compound & space group & case & functional & remark & result \\
\hline
Co4 Pd1 Pt3 & P$\bar{6}$m2 & - & OFR2 & - & average volume per atom 13 Å3/atom \\
Br1 Cl1 Cs1 Na1 O8 & R3m & - & HSE & - & calculated E$_{gap}$ 5.7 eV \\
C1 Ga1 Hf2 & R3m & - & GGA-PBEsol & - & average volume per atom 16 Å3/atom \\
pseudobrookite-type Sc$_2$TiO$_5$ & - & - & rigid-ion Morse (force field) & - & arithmetic mean of the Voigt and Reuss shear moduli 70.68 GPa; isotropic Young's modulus in the Voigt–Reuss–Hill (VRH) scheme 187.1 GPa; Poisson's ratio (Voigt–Reuss–Hill average) 0.324; longitudinal wave velocity of the polycrystalline aggregate 8.734 km/s; transverse sound velocity v$_t$ of the polycrystalline aggregate 4.460 km/s; Debye temperature Θ$_D$ from the average sound velocity 637.3 K \\
SrTiV2O8 & C2/m & - & PET-MAD-S 1.6+D3(BJ) (machine-learned potential) & - & lowest optical phonon frequency at Γ (imaginary shown as negative) 21.17 cm^-1 \\
Cr1 La2 Mg1 O6 & R$\bar{3}$ & (0001) in-plane biaxial strain of +1.6% & HSE12s & - & net magnetization 0.2 μ_B/atom \\
V10Cr & C2/m & - & MACE-MPA-0 (machine-learned potential) & - & average volume per atom 13 Å3/atom \\
In1 Sb1 Sn1 & I4mm & - & r²SCAN & - & single-crystal elastic constant C13 10.27 GPa; single-crystal elastic constant C33 41.41 GPa; single-crystal elastic constant C44 3.59 GPa; Poisson's ratio (Voigt–Reuss–Hill average) 0.347; longitudinal wave velocity of the polycrystalline aggregate 2.400 km/s; transverse sound velocity v$_t$ of the polycrystalline aggregate 1.161 km/s \\
Ce1 In2 Li4 Y1 & P4/mmm & - & GGA-PBEsol & - & formation energy from the elements -0.2 eV atom⁻¹ \\
Cd2 Pb1 Se1 Te2 & Cm & - & r²SCAN & - & a-axis lattice constant 15.44 Å; unit-cell parameter b 4.541 Å; c 6.646 Å; density ρ 5.825 g/cm³; nearest-neighbor distance averaged over all atoms 2.786 Å; lattice angle β of the conventional cell 110.4 ° \\
Mo1 P1 & P6$_3$/mmc & (0001) in-plane biaxial strain of -2% & PET-OMat-S (machine-learned potential) & - & strain energy 8.576 meV/atom; average in-plane stress (tensile positive) -4.911 GPa \\
Cs2 F6 Li1 Rh1 & P$\bar{3}$m1 & uniaxially strained by +1% along [11$\bar{2}$0] & EV93 & doubtful & effective mass of electrons 7.41 m₀ \\
KMgBiI6 & P312 & - & PET-OMAD-S (machine-learned potential) & - & formation energy from the elements -1.0 eV atom⁻¹ \\
Au3 Ta1 & Pmmn & - & HSE & - & DOS near E$_F$ (about ±0.2 eV) 0.227 states/eV per atom \\
B-Ta$_2$O$_5$ & - & (001) in-plane biaxial strain of +0.5% & HSE & - & maximum first-shell O–neighbour separation r$_{max}$ 2.139 Å; strain along the (001) plane normal -0.390 % \\
ZrTi2Pt3Si3 & P3m1 & -1% biaxial strain in the (0001) plane & GGA-PBEsol & - & effective mass of electrons 0.47 m₀ \\